First-principles data

Calculations on a Ta-on-Y substitution (Ta_Y) (11-fold site) in Y6NiSb2 (No. 189) (sublattice concentration 1/18) with MACE-MPA-0 (machine-learned potential) yield a substitution energy of 2.22 eV.
Calculations on the (11-20) surface of KInSbH (R3m) (6.8 Å film) with DFT-r2SCAN yield a surface energy of 0.43 J/m2.
Calculations on Si substituting for Ti in 1T-TiS2 (P-3m1) (1 in 9) with rVV10 yield a substitution energy of 2.98 eV.
With r²SCAN-L, we obtain for the (010) surface of Ag2GaS3 (Cc) (17.9 Å film) (remark: doubtful: it includes the strain energy of another functional's geometry) a surface energy of 0.46 J/m2.
Calculations on a Sb-on-Se substitution (Sb_Se) (next to 3 Zr) in ZrSn3S6Se2 (No. 156) (sublattice concentration 1/6) with r²SCAN+D3(BJ) (remark: doubtful: the moment doesn't fit the electron count, so bands are partly filled on this k-mesh) yield a calculated gap between filled and empty levels of 0.000 eV.
With DFT-HSE06, we obtain for RbBaBr3 (No. 59) a formation energy of -2.25 eV/atom.
Calculations on ordered SbGaS0.5Te0.5Se2 (No. 8) with r²SCAN+D3(BJ) (remark: doubtful: the cell and its end members may not have kept one structure) yield an energy of mixing from Sb2Ga2SSe5 and Sb2Ga2STe5 in the Cm structure of 7.672 meV/atom.
Calculations on an I-on-S substitution (I_S) in zincblende CdS (No. 216) (sublattice concentration 1/16) with DFT-HSE06 yield a calculated widest gap near the Fermi level of 1.959 eV and a calculated gap between filled and empty levels of 0.000 eV. In experiments on undoped CdS (zincblende, F-43m), the band gap is 2.53 eV (300 K, direct).
Calculations on neutral C in an interstitial position (C_i) in Co3Ni4Cu (No. 10) (32-atom supercell, elemental reference states) with DFT-r2SCAN yield a formation energy of 1.17 eV.
With DFT-r2SCAN, we obtain for a Co-on-Ni substitution (Co_Ni) (site 2 of 2) in TiNi4Al5 (No. 123) (sublattice concentration 1/16) a lattice constant a of 2.848 Å, a lattice constant c of 15.49 Å, a mean distance from the doped site to its 8 nearest neighbours of 2.465 Å and a change in volume per atom of -0.156 %.
With DFT (LDA), we obtain for the (110) surface of rock-salt InAs (Fm-3m) (8.0 Å film) a work function of 4.92 eV. In the lab, InAs (F-43m) shows a work function of 4.9 eV (single crystal, (110) face, n-type).
With DFT-r2SCAN, we obtain for H substituting for O in Ca4AsBiO (I4mm) (1 in 5) a net spin moment of the cell of 1 μB and a largest spin moment on one atom of 0.091 μB.